Relaxed structures from a DFT study of Te on Ge's site at the 90° Shockley partial in Ge (Fd-3m)

They can include metastable forms and reference structures, such as a clean host or a free molecule. Learned potentials proposed many of the starting structures, and made any amorphous part.

The defect in the dipole's cell (Ge575Te), relaxed in r2SCAN:
576
Lattice="19.6782 -19.7375 0.0104 21.9969 19.7375 -0.0297 0 0 16.0607" pbc="T T T"
Ge 20.506 -16.857 0.02
Ge 22.787 -16.022 0.016
Ge 15.736 -13.563 0.02
Ge 22.692 -13.565 0.014
Ge 18.053 -12.737 0.021
Ge 24.971 -12.702 0.011
Ge 11.01 -10.291 0.015
Ge 18.016 -10.271 0.014
Ge 24.939 -10.261 0.01
Ge 20.338 -9.454 0.013
Ge 20.363 -6.992 0.011
Ge 27.255 -7.012 0.015
Ge 15.726 -6.157 0.003
Ge 22.686 -6.167 0.013
Ge 29.557 -6.207 0.041
Ge 8.613 -6.141 0.003
Ge 36.334 -3.799 -0.005
Ge 15.828 -3.688 0.001
Ge 22.784 -3.707 0.008
Ge 3.827 -2.877 0.014
Ge 18.199 -2.877 0.003
Ge 25.113 -2.869 0.016
Ge 18.519 -0.426 0.006
Ge 1.129 0.414 0.033
Ge 35.53 2.826 0.013
Ge 7.672 2.914 -0.007
Ge 21.154 2.872 -0.006
Ge 14.36 3.016 0.011
Ge 30.628 3.596 0.048
Ge 23.499 3.706 -0.005
Ge 37.832 3.709 0.005
Ge 16.662 3.762 -0.002
Ge 30.656 6.097 0.014
Ge 16.726 6.198 0.002
Ge 23.614 6.167 -0.008
Ge 33.004 6.942 -0.006
Ge 19.03 7.004 -0.007
Ge 25.955 6.979 -0.004
Ge 12.169 9.44 -0.002
Ge 25.986 9.448 -0.01
Ge 19.052 9.452 -0.002
Ge 14.465 10.246 0.024
Ge 21.354 10.281 -0.013
Ge 28.318 10.265 0.003
Ge 21.319 12.737 -0.013
Ge 28.291 12.742 -0.014
Ge 16.73 13.505 -0.014
Ge 23.622 13.565 -0.018
Ge 23.522 16.025 -0.017
Ge 18.903 16.838 -0.013
Ge 29.639 -3.764 0.087
Ge 3.494 -0.414 0.079
Ge 7.948 0.448 0.066
Ge 14.445 12.678 0.07
Ge 31.932 -2.964 0.178
Ge 13.925 0.639 0.268
Ge 32.49 -0.623 0.704
Ge 11.605 0.646 1.297
Ge 34.801 -0.625 1.735
Ge 11.044 2.997 1.836
Ge 12.195 -6.079 1.942
Ge 12.231 -3.576 1.867
Ge 24.329 0.415 1.945
Ge 8.715 7.059 1.938
Ge 17.05 -16.854 2.029
Ge 19.343 -16.016 2.029
Ge 19.233 -13.559 2.024
Ge 26.123 -13.532 2.001
Ge 14.509 -12.787 2.026
Ge 21.535 -12.736 2.02
Ge 14.502 -10.293 2.012
Ge 21.496 -10.28 2.016
Ge 28.376 -10.258 1.988
Ge 16.839 -9.46 2.024
Ge 30.689 -9.504 2.005
Ge 9.841 -9.432 2.024
Ge 23.798 -9.447 2.019
Ge 30.69 -7.085 2.023
Ge 16.87 -6.982 2.022
Ge 23.82 -6.997 2.017
Ge 9.843 -6.925 2.006
Ge 19.213 -6.169 2.021
Ge 26.128 -6.175 2.016
Ge 5.031 -3.687 2.027
Ge 19.318 -3.703 2.02
Ge 26.225 -3.724 2.012
Ge 35.227 -3.014 2.017
Ge 21.664 -2.871 2.015
Ge 7.352 -2.827 2.038
Ge 14.672 -2.814 1.987
Ge 21.96 -0.417 1.989
Ge 28.807 -0.443 1.977
Ge 17.491 0.425 2.036
Ge 39.372 0.421 1.994
Ge 4.266 2.884 2.015
Ge 17.722 2.881 2.009
Ge 24.659 2.866 1.989
Ge 34.18 3.542 2.01
Ge 20.042 3.706 2.005
Ge 27.05 3.656 1.994
Ge 6.51 3.764 1.98
Ge 13.273 3.892 1.993
Ge 27.133 6.137 1.993
Ge 34.168 6.063 1.997
Ge 20.151 6.162 2
Ge 13.304 6.296 2.011
Ge 29.494 6.93 2.038
Ge 15.612 7.03 2.011
Ge 22.469 6.996 1.999
Ge 29.51 9.433 2.007
Ge 15.618 9.457 2.027
Ge 22.504 9.457 1.998
Ge 17.909 10.278 2.006
Ge 24.823 10.282 1.996
Ge 17.872 12.72 2.008
Ge 24.797 12.748 1.993
Ge 20.157 13.555 1.998
Ge 27.116 13.582 1.995
Ge 20.055 16.005 1.994
Ge 22.332 16.848 1.991
Ge 22.019 19.308 2.004
Ge 32.973 -6.282 2.108
Ge 28.528 -2.9 2.069
Ge 15.179 -0.386 2.078
Ge 4.67 0.434 2.085
Ge 31.723 2.773 2.117
Ge 32.966 -3.86 2.176
Ge 7.083 -0.357 2.191
Ge 31.095 0.372 2.428
Ge 11.746 -0.36 3.6
Ge 35.767 0.359 3.837
Ge 11.126 -2.763 3.905
Ge 38.179 -0.438 3.942
Ge 27.654 0.395 3.948
Ge 9.888 3.849 3.858
Ge 9.874 6.271 3.92
Ge 20.514 -16.852 4.035
Ge 22.793 -16.013 4.033
Ge 15.728 -13.582 4.027
Ge 22.688 -13.563 4.027
Ge 18.048 -12.751 4.03
Ge 24.976 -12.734 4.019
Ge 11.007 -10.299 4.026
Ge 18.017 -10.285 4.025
Ge 24.934 -10.292 4.019
Ge 20.338 -9.463 4.024
Ge 27.226 -9.473 4.001
Ge 13.334 -9.426 4.012
Ge 20.366 -7.002 4.021
Ge 27.229 -7.047 4.014
Ge 13.348 -6.923 3.982
Ge 29.537 -6.31 4.019
Ge 22.683 -6.169 4.021
Ge 8.68 -6.055 4.024
Ge 15.708 -6.13 4.027
Ge 29.578 -3.905 4.029
Ge 36.34 -3.773 4.048
Ge 22.789 -3.712 4.014
Ge 15.782 -3.649 4.031
Ge 8.669 -3.534 4.015
Ge 3.799 -2.885 4.025
Ge 18.174 -2.863 4.03
Ge 25.108 -2.882 4.011
Ge 3.475 -0.423 4.033
Ge 25.345 -0.426 3.986
Ge 1.15 0.425 4.012
Ge 20.867 0.418 4.032
Ge 28.17 2.821 4.031
Ge 35.496 2.83 3.986
Ge 14.299 2.905 3.974
Ge 21.167 2.872 4.008
Ge 7.623 3.012 4.013
Ge 16.609 3.711 4.012
Ge 23.513 3.702 3.999
Ge 37.816 3.688 3.998
Ge 16.705 6.163 4.015
Ge 23.626 6.168 4
Ge 33.002 6.931 4.015
Ge 19.014 6.984 4.007
Ge 25.968 6.985 3.997
Ge 12.161 7.066 4.013
Ge 19.043 9.434 4.006
Ge 12.156 9.484 4.022
Ge 26.005 9.464 3.997
Ge 14.468 10.241 4.041
Ge 21.344 10.271 4.007
Ge 28.342 10.299 4.008
Ge 21.31 12.727 4.004
Ge 28.339 12.793 3.995
Ge 16.723 13.522 4.025
Ge 23.611 13.555 3.999
Ge 23.504 16.011 3.996
Ge 18.905 16.849 4.001
Ge 18.497 -0.412 4.083
Ge 14.037 0.446 4.056
Ge 30.65 6.088 4.076
Ge 14.454 12.662 4.079
Ge 31.802 -2.996 4.189
Ge 30.611 3.585 4.153
Ge 8.051 0.624 4.295
Ge 31.244 -0.643 4.726
Ge 10.362 0.636 5.334
Ge 28.923 -0.633 5.75
Ge 39.353 0.413 5.947
Ge 10.925 2.976 5.864
Ge 17.022 -16.862 6.04
Ge 19.324 -16.029 6.042
Ge 19.222 -13.569 6.041
Ge 26.121 -13.517 6.04
Ge 14.555 -12.74 6.035
Ge 21.527 -12.746 6.037
Ge 14.525 -10.262 6.017
Ge 21.486 -10.29 6.034
Ge 28.383 -10.268 5.999
Ge 23.789 -9.464 6.025
Ge 30.682 -9.47 6.037
Ge 9.838 -9.439 6.035
Ge 16.857 -9.448 6.03
Ge 16.883 -6.979 6.024
Ge 23.804 -7.017 6.026
Ge 30.684 -7.049 6.043
Ge 9.843 -6.934 6.027
Ge 19.223 -6.168 6.027
Ge 26.108 -6.208 6.015
Ge 12.19 -6.087 6.006
Ge 26.171 -3.773 6.018
Ge 5.016 -3.708 6.02
Ge 19.33 -3.708 6.023
Ge 12.217 -3.586 5.976
Ge 28.468 -3.009 5.987
Ge 21.673 -2.872 6.02
Ge 35.178 -2.916 6.032
Ge 7.317 -2.823 6.013
Ge 34.901 -0.45 5.96
Ge 21.979 -0.422 6.032
Ge 24.309 0.429 6.01
Ge 4.271 2.896 6.028
Ge 17.707 2.872 6.021
Ge 24.637 2.88 6.016
Ge 13.235 3.736 5.991
Ge 20.037 3.699 6.012
Ge 27.007 3.696 6.014
Ge 34.322 3.67 6.032
Ge 6.52 3.787 6.041
Ge 34.233 6.146 6.018
Ge 13.272 6.181 6
Ge 20.148 6.159 6.013
Ge 27.116 6.164 6.015
Ge 8.731 7.038 5.955
Ge 15.578 6.985 6.024
Ge 22.47 6.985 6.009
Ge 29.47 6.97 6.05
Ge 15.601 9.423 6.04
Ge 22.504 9.447 6.009
Ge 29.5 9.457 6.022
Ge 17.9 10.244 6.016
Ge 24.824 10.268 6.007
Ge 17.875 12.686 6.013
Ge 24.793 12.734 6.003
Ge 20.152 13.556 6.011
Ge 27.109 13.565 6.002
Ge 20.061 16.013 6.009
Ge 22.341 16.852 6.006
Ge 22.039 19.318 5.983
Ge 32.979 -6.266 6.091
Ge 32.962 -3.845 6.142
Ge 14.627 -2.815 6.064
Ge 6.803 -0.387 6.124
Ge 4.501 0.43 6.065
Ge 17.318 0.429 6.092
Ge 31.997 2.81 6.139
Ge 14.894 -0.348 6.195
Ge 32.627 0.401 6.436
Ge 10.225 -0.39 7.61
Ge 27.931 0.367 7.835
Ge 10.848 -2.801 7.91
Ge 36.045 0.389 7.931
Ge 9.89 3.835 7.906
Ge 20.506 -16.857 8.049
Ge 22.787 -16.022 8.045
Ge 15.736 -13.563 8.05
Ge 22.692 -13.565 8.043
Ge 24.971 -12.702 8.039
Ge 11.01 -10.29 8.045
Ge 18.016 -10.271 8.044
Ge 24.939 -10.261 8.035
Ge 20.337 -9.454 8.042
Ge 27.242 -9.45 8.007
Ge 13.345 -9.449 8.027
Ge 13.374 -6.962 7.998
Ge 20.363 -6.992 8.04
Ge 27.254 -7.012 8.015
Ge 15.727 -6.156 8.033
Ge 22.686 -6.168 8.034
Ge 29.555 -6.205 8.038
Ge 8.613 -6.141 8.033
Ge 29.632 -3.762 8.004
Ge 36.333 -3.798 8.007
Ge 8.526 -3.665 8.021
Ge 15.827 -3.688 8.031
Ge 22.78 -3.707 8.033
Ge 3.828 -2.877 8.044
Ge 18.198 -2.877 8.032
Ge 25.106 -2.867 8.007
Ge 18.519 -0.426 8.036
Ge 25.509 -0.424 7.958
Ge 38.347 -0.434 7.99
Ge 20.851 0.422 8.016
Ge 28.214 2.836 7.982
Ge 35.531 2.827 8.04
Ge 7.672 2.914 8.022
Ge 21.153 2.872 8.024
Ge 14.36 3.016 8.04
Ge 23.498 3.707 8.023
Ge 37.832 3.71 8.034
Ge 16.662 3.762 8.027
Ge 30.656 6.099 8.042
Ge 16.726 6.198 8.031
Ge 23.614 6.167 8.022
Ge 9.866 6.256 7.961
Ge 33.005 6.943 8.023
Ge 12.166 7.023 8.004
Ge 19.03 7.004 8.023
Ge 25.955 6.979 8.025
Ge 12.168 9.442 8.005
Ge 25.986 9.448 8.02
Ge 19.053 9.451 8.026
Ge 21.355 10.281 8.018
Ge 28.318 10.266 8.032
Ge 21.319 12.737 8.016
Ge 28.291 12.743 8.016
Ge 16.729 13.505 8.014
Ge 23.622 13.565 8.013
Ge 23.523 16.025 8.014
Ge 18.902 16.838 8.016
Ge 18.052 -12.737 8.05
Ge 3.495 -0.415 8.109
Ge 1.129 0.414 8.063
Ge 7.949 0.448 8.097
Ge 30.628 3.598 8.071
Ge 14.465 10.245 8.051
Ge 14.444 12.677 8.078
Ge 31.925 -2.961 8.176
Ge 13.925 0.639 8.298
Ge 32.493 -0.623 8.713
Ge 11.604 0.646 9.327
Ge 34.798 -0.622 9.762
Ge 12.232 -3.576 9.898
Ge 28.415 -2.8 9.87
Ge 11.043 2.997 9.865
Ge 26.122 -13.534 10.03
Ge 21.534 -12.738 10.049
Ge 14.504 -10.29 10.042
Ge 21.493 -10.282 10.045
Ge 28.373 -10.262 10.008
Ge 23.796 -9.452 10.045
Ge 30.693 -9.53 10.027
Ge 30.713 -7.107 9.993
Ge 23.809 -7.002 10.043
Ge 9.844 -6.924 10.037
Ge 26.123 -6.193 10.019
Ge 12.196 -6.079 9.972
Ge 26.161 -3.742 10.03
Ge 35.242 -3.01 10.039
Ge 21.663 -2.87 10.04
Ge 14.673 -2.814 10.018
Ge 21.96 -0.416 10.018
Ge 28.81 -0.363 9.996
Ge 24.33 0.418 9.965
Ge 39.372 0.42 10.023
Ge 4.265 2.883 10.045
Ge 17.722 2.881 10.04
Ge 24.659 2.869 10.018
Ge 34.188 3.551 10.038
Ge 20.043 3.706 10.035
Ge 27.052 3.656 10.016
Ge 6.51 3.763 10.009
Ge 13.273 3.892 10.022
Ge 27.135 6.137 10.022
Ge 34.171 6.069 10.027
Ge 20.151 6.162 10.031
Ge 13.303 6.296 10.037
Ge 15.612 7.028 10.04
Ge 22.47 6.996 10.029
Ge 8.715 7.054 9.966
Ge 29.51 9.434 10.037
Ge 22.504 9.457 10.028
Ge 17.91 10.276 10.034
Ge 24.824 10.282 10.026
Ge 17.874 12.719 10.033
Ge 24.798 12.748 10.023
Ge 20.159 13.555 10.027
Ge 27.117 13.582 10.025
Ge 20.055 16.005 10.022
Ge 22.332 16.847 10.021
Ge 22.019 19.308 10.034
Ge 17.05 -16.855 10.059
Ge 19.343 -16.017 10.059
Ge 19.232 -13.56 10.054
Ge 14.511 -12.784 10.057
Ge 16.84 -9.459 10.055
Ge 9.841 -9.432 10.054
Ge 16.871 -6.981 10.053
Ge 32.992 -6.301 10.137
Ge 19.214 -6.168 10.05
Ge 32.984 -3.881 10.146
Ge 5.032 -3.687 10.057
Ge 19.318 -3.702 10.05
Ge 7.352 -2.828 10.068
Ge 15.18 -0.386 10.109
Ge 4.67 0.433 10.115
Ge 17.491 0.425 10.066
Ge 31.732 2.793 10.141
Ge 29.495 6.931 10.066
Ge 15.619 9.454 10.052
Ge 7.084 -0.357 10.221
Ge 31.114 0.391 10.439
Ge 11.745 -0.359 11.63
Ge 11.127 -2.764 11.935
Ge 35.768 0.36 11.866
Ge 9.888 3.847 11.888
Ge 24.922 -10.3 12.049
Ge 27.222 -9.502 12.031
Ge 13.335 -9.425 12.042
Ge 27.17 -7.07 12.044
Ge 13.349 -6.922 12.012
Te 29.558 -3.911 12.047
Ge 22.779 -3.715 12.044
Ge 8.669 -3.535 12.045
Ge 25.095 -2.869 12.041
Ge 25.334 -0.416 12.014
Ge 38.179 -0.439 11.972
Ge 1.149 0.424 12.042
Ge 27.64 0.411 11.98
Ge 35.496 2.833 12.016
Ge 14.299 2.906 12.005
Ge 21.167 2.872 12.038
Ge 7.623 3.012 12.043
Ge 16.609 3.711 12.043
Ge 23.514 3.702 12.029
Ge 37.818 3.688 12.028
Ge 16.705 6.163 12.046
Ge 23.626 6.168 12.03
Ge 9.873 6.269 11.95
Ge 33.004 6.934 12.045
Ge 19.013 6.983 12.037
Ge 25.97 6.983 12.028
Ge 12.162 7.059 12.043
Ge 19.043 9.433 12.037
Ge 26.006 9.462 12.027
Ge 21.344 10.271 12.037
Ge 28.342 10.298 12.038
Ge 21.31 12.727 12.035
Ge 28.339 12.792 12.026
Ge 23.611 13.554 12.03
Ge 23.503 16.011 12.026
Ge 18.906 16.849 12.03
Ge 20.513 -16.853 12.065
Ge 22.792 -16.015 12.064
Ge 15.729 -13.581 12.057
Ge 22.685 -13.566 12.057
Ge 18.049 -12.751 12.06
Ge 24.974 -12.742 12.05
Ge 11.008 -10.297 12.056
Ge 18.017 -10.285 12.055
Ge 20.338 -9.465 12.054
Ge 20.364 -7.003 12.051
Ge 29.543 -6.564 12.058
Ge 22.683 -6.171 12.051
Ge 8.681 -6.055 12.055
Ge 15.709 -6.129 12.058
Ge 36.341 -3.777 12.076
Ge 15.783 -3.648 12.062
Ge 3.799 -2.886 12.056
Ge 18.176 -2.862 12.061
Ge 3.476 -0.423 12.063
Ge 18.498 -0.411 12.113
Ge 14.036 0.447 12.087
Ge 20.869 0.419 12.062
Ge 28.172 2.835 12.061
Ge 30.652 6.092 12.105
Ge 12.161 9.477 12.052
Ge 14.474 10.23 12.071
Ge 14.468 12.65 12.109
Ge 16.733 13.52 12.054
Ge 32.006 -2.896 12.226
Ge 30.615 3.589 12.183
Ge 8.051 0.624 12.325
Ge 31.243 -0.59 12.759
Ge 10.361 0.635 13.365
Ge 28.926 -0.572 13.795
Ge 10.924 2.976 13.895
Ge 14.525 -10.262 14.047
Ge 28.379 -10.273 14.04
Ge 12.191 -6.087 14.037
Ge 12.217 -3.586 14.007
Ge 7.316 -2.823 14.043
Ge 34.908 -0.448 13.992
Ge 24.308 0.43 14.049
Ge 39.353 0.412 13.978
Ge 24.638 2.881 14.047
Ge 13.234 3.736 14.023
Ge 20.038 3.699 14.043
Ge 34.233 6.147 14.049
Ge 13.272 6.181 14.034
Ge 20.148 6.159 14.044
Ge 27.117 6.163 14.047
Ge 8.731 7.033 13.987
Ge 22.471 6.985 14.04
Ge 22.503 9.447 14.04
Ge 17.901 10.243 14.047
Ge 24.824 10.268 14.037
Ge 17.877 12.685 14.048
Ge 24.793 12.734 14.033
Ge 20.154 13.556 14.042
Ge 27.109 13.564 14.033
Ge 20.06 16.013 14.041
Ge 22.34 16.852 14.036
Ge 22.039 19.318 14.013
Ge 17.022 -16.862 14.071
Ge 19.324 -16.029 14.073
Ge 19.222 -13.569 14.072
Ge 26.12 -13.519 14.072
Ge 14.556 -12.74 14.066
Ge 21.527 -12.747 14.068
Ge 21.485 -10.29 14.066
Ge 23.789 -9.466 14.06
Ge 30.688 -9.5 14.077
Ge 9.839 -9.439 14.066
Ge 16.857 -9.448 14.061
Ge 30.712 -7.076 14.138
Ge 16.884 -6.979 14.054
Ge 23.796 -7.018 14.061
Ge 9.843 -6.935 14.058
Ge 33.002 -6.282 14.122
Ge 19.224 -6.169 14.059
Ge 26.109 -6.222 14.073
Ge 26.124 -3.785 14.054
Ge 5.015 -3.709 14.05
Ge 19.332 -3.708 14.054
Ge 21.676 -2.872 14.057
Ge 35.197 -2.913 14.068
Ge 14.628 -2.815 14.095
Ge 21.977 -0.422 14.063
Ge 4.501 0.429 14.096
Ge 17.319 0.43 14.122
Ge 4.27 2.895 14.059
Ge 17.707 2.873 14.052
Ge 27.009 3.694 14.05
Ge 34.324 3.67 14.063
Ge 6.52 3.785 14.072
Ge 15.578 6.983 14.056
Ge 29.471 6.968 14.081
Ge 15.602 9.422 14.076
Ge 29.501 9.456 14.053
Ge 32.984 -3.863 14.227
Ge 28.385 -2.906 14.231
Ge 6.803 -0.387 14.154
Ge 14.894 -0.348 14.225
Ge 31.997 2.815 14.173
Ge 32.642 0.41 14.494
Ge 10.225 -0.39 15.641
Ge 10.847 -2.801 15.94
Ge 27.925 0.37 15.919
Ge 9.89 3.835 15.937
Ge 27.242 -9.45 16.048
Ge 13.374 -6.962 16.029
Ge 25.504 -0.427 15.995
Ge 38.348 -0.434 16.022
Ge 20.851 0.422 16.049
Ge 36.047 0.389 15.968
Ge 28.214 2.837 16.021
Ge 9.866 6.255 15.996
Ge 12.167 7.022 16.039
Ge 13.345 -9.45 16.058
Ge 8.525 -3.665 16.052
